First-principles data

the transition state of the gas-phase ligand exchange ReCl5 + SiH3N(CH3)2 → Re(N(CH3)2)Cl4 + SiH3Cl, triplet path by ωB97X-D3(BJ) -> breaking Re–Cl bond length 2.47 angstrom, MBO(Re–Cl) for the breaking bond 0.55, breaking Si–N bond length 2.11 angstrom, MBO(Si–N) for the breaking bond 0.51, d(Re–N) of the forming bond 2.08 angstrom, MBO of the forming Re–N bond 0.72
transition state of the gas-phase ligand metathesis of ReCl₅ with Zn(C₂H₅)₂ yielding Re(C₂H₅)Cl₄ and Zn(C₂H₅)Cl, triplet path by ωB97X-V -> breaking Re–Cl bond length 2.33 angstrom, MBO(Re–Cl) for the breaking bond 0.95, breaking Zn–C bond length 1.98 angstrom, MBO(Zn–C) for the breaking bond 0.89, d(Re–C) of the forming bond 3.33 angstrom, MBO of the forming Re–C bond 0.11
protolysis reaction ReCl₅(g) + (CH₃)₂NNH₂(g) → Re(CH₃N(CH₃)NH)Cl₄(g) + HCl(g) by ωB97X-D3(BJ) -> reacting Re-Cl bond length in reactant 1 2.29 angstrom, Mayer's bond order for the reacting rhenium-chlorine bond in the first-listed reactant 1.04, Hirshfeld atomic charge on rhenium in reactant 1 0.46 e, length of the reacting H–N bond in the second reactant 1.01 angstrom, Mayer bond order of the reacting H-N bond in the second reactant 0.99
ReCl₅ + SiH₂Cl₂ → ReHCl₄ + SiHCl₃ (gas-phase ligand exchange) by ωB97X-D3(BJ) -> reacting Re-Cl bond length in reactant 1 2.29 angstrom, Mayer's bond order for the reacting rhenium-chlorine bond in the first-listed reactant 1.04, Hirshfeld atomic charge on rhenium in reactant 1 0.46 e, length of the reacting Si–H bond in the second reactant 1.47 angstrom, Mayer bond order of the reacting Si-H bond in the second reactant 0.94, Hirshfeld charge of the silicon atom in the second reactant 0.35 e